DFT results

DFT (PBEsol) gives Cs2RuBrCl5 in I4mm, tetragonal a mixing energy relative to Cs2RuBr6 and Cs2RuCl6 in the Fm-3m structure of 2.317 meV/atom, a ν_VRH of 0.277, a polycrystalline P-wave velocity of 2.265 km/s, an aggregate shear-wave velocity VS of 1.258 km/s and a Debye temperature (elastic) of 134.9 K.